DFT results

bare Cu(110) vs. a-HfO2 (6.7 OH/nm²), initial uptake of tetrakis(dimethylamido)hafnium after the inhibitor butanethiol (100 Pa; a full layer wherever it stays), precursor at 10 Pa | transition-state theory on optB88-vdW//r²SCAN+rVV10 (no better than guessing on published processes) (remark: r2SCAN+rVV10 missed its lab check on sticking probabilities; first steps on ideal surfaces, not a film's selectivity; one patch of a glass that a learned potential made; the limits are for a further step that takes 1 s or no time; this approach missed its lab check on selectivity; uptake on Cu(110) is rough; uptake on HfO2 may be too low) | lower limit of the common logarithm of the Cu(110)-to-HfO2 uptake-rate ratio at 150 °C -43.7 | lower limit of the common logarithm of the Cu(110)-to-HfO2 uptake-rate ratio at 250 °C -37.2 | lower limit of the common logarithm of the Cu(110)-to-HfO2 uptake-rate ratio at 350 °C -32.7 | upper limit of log10 of the uptake rate on Cu(110) over that on HfO2 at 150 °C -26.0 | upper limit of log10 of the uptake rate on Cu(110) over that on HfO2 at 250 °C -20.6 | upper limit of log10 of the uptake rate on Cu(110) over that on HfO2 at 350 °C -17.0